First-principles data

[Fe(C2H3N)(H2O)5]3+ cation in aqueous media, octahedral, sextet, ligand bound by 1 N; ligand, in any protonation state: acetonitrile; ωB97M-V/SMD//B3LYP-D4 with no outer waters; Fe-N(ligand) bond order (Wiberg) 0.27; lowest Fe–H2O bond order (Wiberg) 0.26; largest Wiberg index between iron and any aqua ligand 0.27